Calculated properties

When Hf3InH2 (space group Ama2) is calculated with r2SCAN+rVV10, the density is 11.91 g/cm³, the energy above competing phases is 60 meV/atom, the cohesive energy is 4.91 eV/atom and the states at Fermi level is 0.72 per eV per atom.

When Li2NiH4 (space group Cmce) is calculated with r²SCAN, the density is 2.28 g/cm³, the energy above competing phases is 47 meV/atom and the cohesive energy is 2.75 eV/atom.

When CuRhO2 (space group P63/mmc) is calculated with r²SCAN, the density is 7.04 g/cm³ and the cohesive energy is 4.56 eV/atom.

We ran optB86b-vdW on PbAuTe3 (space group R3m) (nonmagnetic calculation) and found that its density is 8.98 g/cm³ and its states at Fermi level is 0.544 per eV per atom.

When Li5Pt6P6 (space group Im-3m) is calculated with GGA-PBEsol, the density is 9.07 g/cm³ and the states at Fermi level is 0.12 per eV per atom.

When NaCl-type CrTe is calculated with r²SCAN, the density is 6.33 g/cm³, the energy above competing phases is 46 meV/atom, the cohesive energy is 3.24 eV/atom and the states at Fermi level is 0.37 per eV per atom.

When Mo2S (space group P4/nmm) is calculated with r2SCAN+rVV10, the density is 7.64 g/cm³, the cohesive energy is 5.28 eV/atom and the states at Fermi level is 0.586 per eV per atom.

We ran r²SCAN on SrBiO3 (space group R3) and found that its density is 7.25 g/cm³, its energy above competing phases is 22 meV/atom and its cohesive energy is 4.49 eV/atom.